Calculated properties

* H-covered Co(0001) at a coverage of 28.5 H atoms/nm², starting from the clean surface, 0.63 nm² cell: r2SCAN+rVV10 (remark: a lower structure may exist) mean Bader charge before the modification (surface Co bonded to 1 H of the added atoms) 0.02 e, mean Bader charge after the modification (surface Co bonded to 1 H of the added atoms) 0.08 e, mean length of the intact back bonds to Co before the modification (surface Co bonded to 1 H of the added atoms) 2.454 Å, mean length of the intact back bonds to Co after the modification (surface Co bonded to 1 H of the added atoms) 2.480 Å
* F-covered Au(111) at a coverage of 27.5 F atoms/nm², starting from the clean surface, 0.87 nm² cell: r2SCAN+rVV10 (remark: a rebuilt layer, which a real surface needn't reach) mean Bader charge before the modification (surface Au bonded to 1 F of the added atoms) 0.00 e, mean Bader charge after the modification (surface Au bonded to 1 F of the added atoms) 0.26 e, mean length of the intact back bonds to Au before the modification (surface Au bonded to 1 F of the added atoms) 2.903 Å, mean length of the intact back bonds to Au after the modification (surface Au bonded to 1 F of the added atoms) 2.889 Å
* AlN(0001) with F at three quarters of a monolayer relative to top Al, after HF adsorption of 2.0 per nm², 1.00 nm² cell: r2SCAN+rVV10 (remark: a rebuilt layer, which a real surface needn't reach; the polar slab has an unscreened field) mean Bader charge before the modification (lifted surface N bonded to 2 H of the added atoms) -2.46 e, mean Bader charge after the modification (lifted surface N bonded to 2 H of the added atoms) -1.66 e, mean length of the intact back bonds to Al before the modification (lifted surface N bonded to 2 H of the added atoms) 1.921 Å, mean length of the intact back bonds to Al after the modification (lifted surface N bonded to 2 H of the added atoms) 1.980 Å
* β-Si3N4(0001) with 6.0 OH and 6.0 NH per nm², after adsorbing 1.3 HCl per nm², 1.50 nm² cell: r2SCAN+rVV10 (remark: a rebuilt layer, which a real surface needn't reach; the starting surface has a lower form) mean Bader charge before the modification (surface Si bonded to 1 Cl of the added atoms) 3.25 e, mean Bader charge after the modification (surface Si bonded to 1 Cl of the added atoms) 3.24 e, mean length of the intact back bonds to N before the modification (surface Si bonded to 1 Cl of the added atoms) 1.716 Å, mean length of the intact back bonds to N after the modification (surface Si bonded to 1 Cl of the added atoms) 1.707 Å